[DFT (LDA)] Cd5S2Se4Zn (space group P3m1): conduction-band effective mass = 0.06 m_e
[PW91] Hg2Te3Zn (space group C2) (remark: doubtful: the gap is so narrow that the bands may be inverted): conduction-band effective mass = 0.23 m_e
[DFT (r2SCAN)] Ga6S3Se2Te, two-dimensional (2D) nanosheet, uniaxial strain ε_xx = +0.8%, x ∥ shortest lattice vector: conduction-band effective mass = 0.20 m_e
[DFT (PBE)] Ga2PAs (space group Pm), +2.4% biaxial strain in the (010) plane (remark: doubtful: the gap is so narrow that the bands may be inverted): conduction-band effective mass = 0.03 m_e
[DFT (PBE)] CN4Si2 (space group P21/m) (remark: doubtful): conduction-band effective mass = 0.71 m_e
[optB88-vdW] BrI2PbRb (space group Pmmm), pressurized to 6 GPa: conduction-band effective mass = 0.26 m_e
[DFT (r2SCAN)] O4ScTa (space group P-4m2), lattice parameters set to YTaO4 values (remark: doubtful): conduction-band effective mass = 0.73 m_e
[DFT (PBE)] CdO3Sn (space group R32), +1% isotropic strain within the (11-20) plane: conduction-band effective mass = 0.13 m_e
[DFT (PBE)] Al2O6SrZr (space group Imm2), pressurized to 6 GPa: conduction-band effective mass = 1.19 m_e
[DFT (PBE)] Cd4SeTe3 (space group Cm), -1.2% biaxial strain in the (100) plane: conduction-band effective mass = 0.05 m_e
[DFT (PBEsol)] GeSi2N4 (space group P21/m): conduction-band effective mass = 0.42 m_e
[PBEsol+U] BaO6PbZr2 (space group P4mm) (remark: doubtful): conduction-band effective mass = 0.53 m_e
[DFT (PBEsol)] Na2MgF4 (space group I4/mmm): conduction-band effective mass = 0.56 m_e
[DFT (PBE)] MoO9W2 (space group Cmmm), uniaxially strained by +1.6% along [001], zero transverse strain (remark: doubtful: the gap is so narrow that the bands may be inverted): conduction-band effective mass = 0.23 m_e
[PBE+D3(BJ)] Cd2MgO4Sn (space group Amm2), under uniaxial strain of -1% in the [010] direction: conduction-band effective mass = 0.33 m_e
[PBE+D3(BJ)] PbSSeZn (space group P3m1), under uniaxial strain of +0.75% in the [1-100] direction (remark: doubtful: the gap is so narrow that the bands may be inverted): conduction-band effective mass = 0.11 m_e
[AM05] MgTiO3 (space group P4mm) (remark: doubtful): conduction-band effective mass = 0.97 m_e
[DFT (LDA)] Ga6P5As (space group Cm) (remark: doubtful): conduction-band effective mass = 0.22 m_e
[DFT (PBE)] ordered Ba0.5Sr0.5ZrO3 (space group Pmm2), -1.5% isotropic strain within the (001) plane: conduction-band effective mass = 0.62 m_e
[DFT (PBEsol)] CaSrTi2O6 (space group Amm2), -3% biaxial strain in the (001) plane, other dimensions held: conduction-band effective mass = 0.55 m_e
[DFT (PBEsol)] B1 CaS: conduction-band effective mass = 0.42 m_e
[DFT (PBEsol)] HgMgS3Zn (space group P3m1): conduction-band effective mass = 0.13 m_e
[SCAN] Ti2N2O (space group Cmc21): conduction-band effective mass = 0.92 m_e
[rev-vdW-DF2] MoO2Br2 (space group Cc), +3% shear strain between [001] and [010]: conduction-band effective mass = 0.98 m_e
[DFT (r2SCAN)] HgTe6Zn5 (space group Cm): conduction-band effective mass = 0.09 m_e
[DFT (PBE)] Sr2TiPbO6 (space group Fm-3m): conduction-band effective mass = 0.37 m_e
[non-SCC DFTB+LJ (tight binding)] h-BN (space group P63/mmc), +3% uniaxial strain along [0001], other dimensions held: conduction-band effective mass = 0.60 m_e
[SCAN] ordered In0.4Ga0.2Al0.4Sb (space group Cm): conduction-band effective mass = 0.03 m_e
[DFT (PBEsol)] Cs2I6PbSn (space group P4/m), under biaxial strain of -3% in the (001) plane, other dimensions fixed: conduction-band effective mass = 0.11 m_e
[DFT (PBE)] Al5As6Ga (space group P3m1): conduction-band effective mass = 0.09 m_e
[DFT (PBEsol)] Rb2O6BrCl (space group Cm): conduction-band effective mass = 0.84 m_e
[DFT (PBE)] AlO8Ti2V (space group I-4) (remark: doubtful): conduction-band effective mass = 1.35 m_e